Crystal	System	Functional	Remark	Result
hydroxylated monoclinic HfO2 (-111) with terminal and bridging OH densities of 2.3 and 2.3 nm⁻², after substitution of F for OH at 4.6 nm⁻²	one impact of a neutral 25 eV Ar atom, perpendicular incidence, target point 0.1 Å from the highest Hf, line 1.88 Å from F lying 0.6 Å above the top and 0.10 Å from Hf lying 0.4 Å below the top, substrate at 0 K, depth zero at the host's highest atom and negative above it	r²SCAN molecular dynamics	one trajectory, not a mean	distance between the projectile and the closest atom at time 39.4 fs 2.21 Å; distance between the projectile and the closest atom at time 48.5 fs 2.90 Å; distance between the projectile and the closest atom at time 57.4 fs 3.27 Å; distance between the projectile and the closest atom at time 66.3 fs 3.68 Å
pseudomorphic Al0.25Ga0.75N on GaN(0001)	Ga atom (bonded to 4 N at 1.91 to 1.96 Å; 3.7 Å from the defect's centre; 3.6 Å into the Al0.25Ga0.75N from the interface at the N face (000-1) of GaN) at interstitial H (charge -1; 0.3 Å into the Al0.25Ga0.75N from the interface at the N face (000-1) of GaN) in a stack	HSE06 ΔSCF	atoms' shifts narrowly missed their lab check; one small model of the interface; the alloy is an ordered stand-in	defect-induced shift in the Ga 2p binding energy of the same atom -0.47 eV
bare hexagonal La2O3(0001) surface	O atom (bonded to H and C, and to La of the surface; donating an H bond to O) of intact adsorbed acetylacetone (enol), surface coverage 0.83 nm⁻²	PBEsol ΔSCF on r²SCAN+rVV10 geometries	its lab check passed, but had no case like this; at best metastable, as a reacted form is lower; a little less sure, as it converged slowly	EB(O 1s) (adsorbate-free surface E_vac = 0, calibrated to one experimental line) 536.73 eV
sapphire (Al2O3)	Pt atom occupying an Al lattice site, charge -2, spin 1/2, about C1 symmetry, nucleus: O with 3 Al at 1.81 to 1.84 Å and 1 Pt at 2.01 Å, 2.01 Å from the atom with the most spin	hybrid DFT (HSE06)	this charge is never the stable one	¹⁷O isotropic hyperfine coupling constant -7.02 MHz; anisotropic part b of the ¹⁷O hyperfine interaction (A∥ = a_iso + 2b) -7.39 MHz; nuclear quadrupole coupling constant of ¹⁷O 1.79 MHz; quadrupole asymmetry parameter 0.46; spin density integrated over the atom's Voronoi cell 0.047 electrons; PAW-sphere s spin population of the atom 0.001 electrons
α-cristobalite SiO2(101) with a single-silanol density of 4.9 nm⁻²	band of the Si-O stretch of OH bonded to Si (mixed with the bend of OH bonded to Si; motion of the slab's own bonds; 5 modes per cell) at the reacting site before the step O-H* + HfCp(NMe2)3 → O-Hf(NMe2)3* + CpH, cell area 1.6 nm²	rev-vdW-DF2	such values missed their lab check in r2SCAN+rVV10	intensity-weighted band center in the harmonic approximation 894 1/cm
WF6 on β-Si3N4(0001) with 6.0 H atoms bonded to surface Si and 6.0 NH groups per nm²	0.67 intact molecules per nm²	r²SCAN+rVV10	the gap nearly closes, so it's sensitive to the cell and method	smallest interatomic distance between non-bonded adsorbate W and surface N atoms 3.89 Å; maximum adsorption-induced W–F bond length change 0.003 Å
W-substituted anatase TiO2 with 2 of the Ti atoms replaced and 1 removed in every 16 formula units	most favorable arrangement found, no external stress	HSE06 on r²SCAN+rVV10 geometries	the same calculation in r2SCAN+rVV10 missed its lab check; these methods wrongly put other TiO2 phases below rutile	total-energy difference (this phase minus rutile) -51.7 meV per formula unit
V_O–H complex near the a-SiO2/1L-MoS2 interface	depth in a-SiO2 = 1.8 Å, relative to interface 1	HSE06+D3(BJ)	one site in one model; includes a wider rearrangement of the stack; not checked against measurements	binding energy of H relative to a free H atom (positive if bound), charge state +1 before and after binding 4.13 eV; binding energy of H relative to a free H atom (positive if bound), charge state 0 before and after binding 2.09 eV; binding energy (positive if bound) relative to a free H atom, Fermi level at the VBM of monolayer MoS2 2.70 eV; binding energy relative to a free H atom, positive if bound, Fermi level at the conduction-band bottom of 1L MoS2 2.09 eV
Mg solute diffusion along the fcc-Rh Σ7 (321)/[-111] symmetric tilt GB	-	DFT (r2SCAN)	this method missed its lab check	Mg–V pair migration energy along [-111] (Rh sites) 1.25 eV; Mg–V pair migration energy along [1-45] (Rh sites) 1.59 eV; Em^[-111] (Mg interstitial/interstitialcy) 1.55 eV; Em^[1-45] (Mg interstitial/interstitialcy) 1.55 eV
interstitial hydrogen in low-density amorphous InGaZnO4 (5.53 g/cm³)	average over 6 sites with 1 Ga and 2 Zn in the first cation shell of the hydroxyl O	hybrid DFT (HSE06)	a learned potential made the glass; not checked against measurements	lowest barrier for a single proton hop to another O in the +1 charge state 0.53 eV
zircon (ZrSiO4)	F atom occupying an O lattice site neighboring a P atom occupying a Si lattice site, net charge 0 e	DFT (r2SCAN)	such values missed their lab check	defect-induced change in the 1s binding energy of one oxygen atom 1.5 Å from the center of the defect (initial-state model, relative to the perfect crystal) 0.72 eV; initial-state EB(defective) − EB(pristine) for O 1s, averaged over 2 atoms 1.8 Å from the defect center 0.45 eV; initial-state EB(defective) − EB(pristine) for O 1s, averaged over 2 atoms 3.1 Å from the defect center 0.01 eV; initial-state EB(defective) − EB(pristine) for O 1s, averaged over 2 atoms 3.5 Å from the defect center 0.01 eV; defect-induced change in the 2p binding energy of one silicon atom 3.6 Å from the center of the defect (initial-state model, relative to the perfect crystal) 0.03 eV; defect-induced change in the 1s binding energy of one oxygen atom 3.7 Å from the center of the defect (initial-state model, relative to the perfect crystal) -0.11 eV
clean GaAs(001)-c(4×4)β, strained by +3.0% in its plane	neutral C atom on As's site, 1.35 nm² surface cell	rev-vdW-DF2//r²SCAN+rVV10	r2SCAN+rVV10 missed its lab check; may include the trapping of the dopant's carrier	segregation energy E(L1) − E(L8) 0.16 eV; segregation energy from the eighth atomic layer to the second atomic layer (a fourfold site next to two anions) (negative if favourable) -0.04 eV; segregation energy from the eighth atomic layer to the second atomic layer (a threefold site next to one anion) (negative if favourable) 0.08 eV; 8th-to-4th-layer segregation energy (negative if favourable) -0.44 eV; segregation energy to the sixth atomic layer, referenced to the eighth layer (negative if favorable) -0.01 eV
reaction of BBr3 with Si2Cl6 to form BBr2SiCl3 and SiBrCl3 in the gas phase	-	r²SCAN-D4//ωB97X-D3(BJ)	not checked against measurements	H(TS) − H(separated reactants) at 298 K on the singlet (S = 0) surface 234.9 kJ mol⁻¹
SiO2/Si(001) stack under +1.5% biaxial strain (tensile)	O atom (bonded to 2 Si at 1.62 to 1.69 Å with an angle of 154°; 2.2 Å from the defect's centre; 1.9 Å into the Si from the interface) at a Si vacancy (charge -1; spin moment 1 μB; 2.1 Å into the Si from the interface) in a stack	PBEsol ΔSCF on HSE06 geometries	atoms' shifts narrowly missed their lab check; one small model of the interface; atoms move off their sites	initial-state O 1s binding energy shift relative to the same atom in the defect-free structure -0.76 eV; contribution of final-state screening to the oxygen 1s XPS shift compared with the same atom without the defect -0.16 eV
initially bare ZrN(100), after replacing 4.8 N per nm² by 2 O each	removal of one surface atom as ZrO2(g), 0.84 nm² cell	RPBE//r²SCAN+rVV10	not checked against measurements; a rebuilt layer, which a real surface needn't reach; an upper bound	removal energy of the most easily removed site found, with surface species providing any ligands 5.92 eV
WO3 in the amorphous state	reaction W-O + HCl → W-Cl + H-O of one molecule with one W-O bond, averaged over 3 representative bonds	r²SCAN on r²SCAN+rVV10 geometries	barely checked against measurements; a learned potential made the glass; its cells are open ones, with large voids; probably about 0.2 eV too low, to judge by coupled cluster on molecules; the search is unsure in glasses with a metal; at some sites the attacked bond doesn't fully break	ETS (vs. free gas + empty glass) 0.79 eV